interstitial hydrogen in amorphous indium zinc oxide (In:Zn = 1:3), 153-atom supercell, sample 3 by HSE06 + transition-state theory with r²SCAN prefactors (remark: a learned potential made the glass; the activation energy is too high, to judge by measurements) → activation energy for defect diffusion (charge +1, 100–400 °C) 1.48 eV, log10 of the diffusion prefactor in cm²/s (charge +1, 100 to 400 °C) -1.0
superlattice of alternating rutile TiO2 and ZrO2 layers in the (001) orientation, 3 and 1 cation planes in turn, stress-free, space group Imma by HSE06 on r²SCAN+rVV10 geometries (remark: not checked against measurements) → calculated band gap 3.69 eV
gas-phase electron-impact dissociative ionization RhCl(CO)3 + e⁻ → Cl⁺ + Rh(CO)3 + 2e⁻ by ωB97M-V//ωB97X-D3(BJ) (remark: not checked against measurements) → thermochemical onset at 0 K 16.69 eV
CO2 adsorption complex on OH-covered amorphous HfO2, with 6.7 OH groups/nm², adsorbed without dissociation, 0.84/nm² by RPBE-D3//r²SCAN+rVV10 (remark: not checked against measurements; one small patch, and a learned potential made the glass; at best metastable, as a reacted form is lower in r2SCAN+rVV10) → adsorption energy, defined as E(adsorbate/surface) − E(surface) − E(free adsorbate) -0.39 eV
sapphire (alumina), Al-site La (La_{Al}), charge 0, atom: O with 3 Al at 1.83 to 1.94 Å and 1 La at 2.48 Å, 2.5 Å from the defect by DFT (r2SCAN) → net Bader charge on O in the ground state -1.62 e, Δq_Bader(O) relative to the pristine bulk 0.05 e
clean Mo(110), reaction MoO2Cl2 → MoO2Cl* + Cl* at a full inhibitor layer of pyrrole (bound by pyrrole → C4H4N* + ½ H2; 4.6 per nm²), less one molecule per cell,, 1.54 nm² periodic slab model by rev-vdW-DF2//r²SCAN+rVV10 (remark: not checked against measurements; the inhibitors move aside, over an unknown barrier) → ΔEr for forming the adsorbed products from the non-interacting reactants -2.00 eV
the gas-phase reaction InH2(NHtBu) → InH2 + NHtBu by a collision-limit estimate on CCSD(T)//PBE0-D3(BJ) (remark: not checked against measurements) → upper-limit estimate of log10(k∞ / s⁻¹) at T = 200 °C -14.7, upper-limit estimate of log10(k∞ / s⁻¹) at T = 300 °C -8.9, upper-limit estimate of log10(k∞ / s⁻¹) at T = 400 °C -4.8
molybdenum mononitride [Pnma, no. 62], Al_{i} migration, axes b < c < a by RPBE on r²SCAN geometries (remark: not checked against measurements; the perfect host can distort, which makes this less sure) → migration energy along [010] 2.04 eV, 3D migration barrier 2.34 eV, E_sol of Al at the highest saddle point (μ_Al = E_bulk) 8.19 eV
AbA-BcB-stacked bilayer of Janus MoSSe (S-Mo-Se, bottom to top) on MoSe2, registry given bottom first, anions in caps, strained to a shared lattice constant a by rev-vdW-DF2 (remark: not checked against measurements) → electrostatic potential of the top vacuum region relative to the bottom one 550.5 mV, interlayer shear mode (SM) frequency for rigid layers 20.4 cm⁻¹, rigid-layer breathing mode frequency 32.1 cm⁻¹
bare Cu(111), reaction [C6H13S]* + HfCl4 → Cl* + [C6H13S]HfCl3 at a full inhibitor layer of hexanethiol (bound by HexSH → C6H13S* + ½ H2; 6.1 per nm²), 1.48 nm² cell by optB88-vdW//r²SCAN+rVV10 (remark: not checked against measurements; from a constrained structure, not a true saddle) → saddle-point energy relative to the isolated reactants 3.36 eV, ΔE‡ (from the adsorbed state) 3.75 eV
vacancy on an O site in a stack of m-HfO2(010) with Mo(110) electrodes on both sides, within the monoclinic HfO2 layer, d = 4.4 Å from the electrode's outermost plane, interface 1, 3 Hf neighbours, 9.4×10¹³ cm^-2 by LAK (remark: one site in one model) → number of electrons transferred from the defect to the electrode (Bader) 0.28
gaseous LuOCl, name: chlorooxolutetium by ωB97M-V//ωB97X-D3(BJ) → positive-ion energy change on relaxing from the neutral's geometry -0.51 eV, energy change of the anion on relaxation from the neutral geometry -0.11 eV
second intermediate in the aqueous cleavage of the Si-N bond of SiH(NH2)2-NHSiH3 (a cluster model of hydrogen-rich nitride or polysilazane) by acid hydrolysis with H3O⁺, 3 further explicit waters, etchant at 1 mol/L, associative path; at this point: adduct by B3LYP-D4/C-PCM → Si–N_LG distance (LG: leaving group) 1.777 Å, interatomic distance between Si and O in the new bond 1.758 Å, entering group–reaction centre–leaving group bond angle 90 degrees
dissociative electron attachment to gas-phase MnOBr yielding MnO⁻ + Br by ωB97M-V//ωB97X-D3(BJ) (remark: not checked against measurements; spin-contaminated) → thermochemical onset at 0 K 1.72 eV
beta-silicon nitride, Si-site Rh (Rh_{Si}), charge +1, atom: Si with 4 N at 1.71 to 1.75 Å, 2.9 Å from the defect by PBEsol ΔSCF on r²SCAN geometries (remark: such values missed their lab check; the frozen core may make Si's shifts 10 to 20% too large) → ΔBE(Si 2p) vs. defect-free bulk 0.62 eV
polar o-phase (Pca21) Hf0.5Zr0.5O2 (010) film with 8 layers of metal ions and vacuum on both sides, clean slab, c as the polar axis, Hf layers alternating with Zr layers by HSE06 on r²SCAN+rVV10 geometries (remark: not checked against measurements) → surface energy per unit area (mean of both faces) 1.83 J/m^2, ΔE_tot w.r.t. the bulk P21/c phase 445.4 meV per cation, E_rel of the parent crystal (reference: bulk monoclinic P21/c) 66.5 meV per cation, absolute value of the vacuum-level discontinuity across the film 0.00 eV
a free-standing (01-11) film of 6 cation layers cut from hexagonal (P-3m1) La2O3, indexed on a 3.9 × 3.9 × 6.1 Å cell, 2×1 cell, with 1 H2O taken up on each face per 55 Å² cell by r²SCAN+rVV10 (remark: not checked against measurements) → in-plane surface stress τ in the direction of the 7.86 Å cell vector (positive in tension) -0.02 N/m, surface stress perpendicular to the 7.86 Å cell edge (tensile positive) 0.39 N/m, absolute value of the shear surface stress τxy with x parallel to the 7.86 Å lattice vector 0.23 N/m
interstitial carbon near the interfaces of SiO2 on the polar basal faces of 4H-SiC, Δz = 4.2 Å into 4H-SiC from interface 1 (SiO2 on the (0001) Si face), bonded to 1 C + 2 Si when q = +2 and to 1 C + 3 Si when q = -2 by DFT (r2SCAN) (remark: one site in one model; one charge is only metastable; its depth differs with its charge; the same calculation in HSE06 missed its lab check) → defect level (-1/-2) above EV of 4H-SiC 2.77 eV
OH-terminated α-cristobalite SiO2(101) bearing 4.9 single Si–OH groups per square nanometer, S atom (in a molecule with no bond to the surface; bonded to H and C; accepting an H bond from O) of intact adsorbed BuSH, adsorbed at an areal density of 0.61/nm² by HSE06 ΔSCF on r²SCAN+rVV10 geometries (remark: its lab check passed, but had no case like this) → binding energy Eb of the sulfur 2p3/2 level with respect to the vacuum level of the surface without adsorbates (calibrated to one measured line) 169.03 eV
[Pb(OH)3]⁻ in aqueous solution, distorted trigonal pyramidal, singlet by ωB97M-V/SMD//B3LYP-D4 with no outer waters → lowest Pb–OH Wiberg bond index 0.49, maximum Pb–OH Wiberg bond index 0.52
Al–Gd co-doped polar o-phase HfO2 (Pca2_1) with Al on 3.12% and Gd on 3.12% of cation sites, compensated by vacancies on 1.56% of O sites, stress-free, Hf30AlGdO63 SQS supercell, one configuration by DFT (LDA) (remark: not checked against measurements) → average ion-clamped dielectric constant ε∞ 5.05
the aqueous cleavage of the Si-N bond of Si(OH)2-NH in the ring Si(OH)2NH(SiH2NH)2 (a cluster model of silicon nitride) by water (helped by H3PO4), 3 further explicit waters, etchant at 1 mol/L, associative path by r²SCAN-D4/SMD//B3LYP-D4 (remark: this method missed its lab check; ωB97M-V's Si-N barriers are far below those from measured etch rates) → ΔG‡ at 25 °C (maximum rise in G from the reactants or any prior minimum) 37.9 kJ/mol, per-bond log10 TST rate (rate in s⁻¹) for 1 M etchant at T = 25 °C 6.2
gas-phase electron-impact dissociative ionization TiOF2 + e⁻ → F⁺ + TiOF + 2e⁻ by r²SCAN-D4//ωB97X-D3(BJ) (remark: not checked against measurements; an electronic state is unsure) → thermochemical onset at 0 K 24.00 eV
F_O defect in a-In-Ga-Zn-O with a cation ratio of In:Ga:Zn = 2:1:3, at an O site originally bonded to In at 2.05 Å, Zn at 2.16 Å, In at 2.28 Å, In at 2.29 Å, Fermi level at the conduction band minimum, against ½F2 and ½O2 by HISS (remark: a learned potential made the glass; not checked against measurements; one site in one model) → formation energy at charge +1 -1.12 eV
gas-phase electron-impact dissociative ionization AsH(OH) + e⁻ → OH⁺ + AsH + 2e⁻ by B2GP-PLYP-D3(BJ)//ωB97X-D3(BJ) (remark: not checked against measurements) → thermochemical onset at 0 K 16.17 eV
monoclinic gallium oxide, complex formed by interstitial H and an O monovacancy (H_{i}–V_{O}), O site in a shell of 3 Ga, mean radius 1.91 Å, charge states +3 and +2 with net moments of 0 μB and 1 μB respectively, the +3 state being metastable by DD-r²SCAN (remark: it has rearranged away from the named sites; one charge is never the lowest (negative U); the pair isn't bound at some charges; one vibration describes it poorly; from an extrapolated curve; such values missed their lab check) → Huang-Rhys parameter for charge state +2, from the relaxed geometry of charge state +3 57
Li4Ba3Sn8 intermetallic [C2/m, no. 12], r2SCAN-relaxed structure, b < c < a by r²SCAN+SOC + Boltzmann transport with a constant mean free path (remark: the same calculation in r2SCAN missed its lab check; so anisotropic that a polycrystal's value can lie far from the mean) → apparent carrier conc. n_Hall at 295 K (from magnitude of avg. RH) 0.176 ×10²² cm⁻³, Hall mobility per nanometre of carrier mean free path (T = 295 K) 4.12 cm²/(V s)
diamond cubic silicon, complex formed by a substitutional N atom and a substitutional As atom (N_{Si}–As_{Si}), charge 0, atom: N with 3 Si at 1.83 Å, part of the defect by PBEsol ΔSCF on r²SCAN geometries (remark: such values missed their lab check; one k-point can split like atoms by about 0.3 eV) → N 1s core-level binding energy shift relative to substitutional N on the Si site in charge state -1 0.40 eV
Al2Lu intermetallic [Fd-3m, no. 227], chemical (antisite) disorder, LRO parameter 0.76, ordered = 1, random = 0 by DFT (PBEsol) → minimum interatomic distance r_min for Lu-Lu pairs 2.80 Å, smallest separation between any lutetium atom and its nearest aluminum neighbour 2.75 Å, minimum interatomic distance r_min for Al-Al pairs 2.56 Å
an extra Sn atom in amorphous AlN, charge 0, mean over cells' lowest sites by PBEsol on r²SCAN geometries (remark: not checked against measurements; a learned potential made the glass; the glass settled further in some cells) → solution energy relative to bulk Sn 2.17 eV, dissolution energy with respect to a free Sn atom -1.40 eV
solid C3H9NOSi (SMILES CC(C)=NO[SiH3]), molecular crystal, space group P21/c, Z = 4 in the primitive cell by rev-vdW-DF2 (remark: this method missed its lab check on differences between like compounds; probably too high, as the crystal has no thermal expansion or disorder) → entropy change from crystal to vapour at 298 K and a pressure of 1 bar 202 J/(mol K)
substitutional N on the O site in amorphous Ga-Zn-O (Ga:Zn = 1:2), site: O, original coordination: 4 Zn (1.90, 1.92, 1.95, 2.04 Å) by HSE06 (relaxed in HSE06) (remark: a learned potential made the glass; not checked against measurements, and a related check on crystals missed; one site in one model) → ΔE_rxn of O vacancy filling (½N2 reference, charge 0 → -1, EF = EC, negative when favored) 0.42 eV, ΔE_rxn of O vacancy filling (½N2 reference, charge +2 → -1, EF = EC, negative when favored) -0.39 eV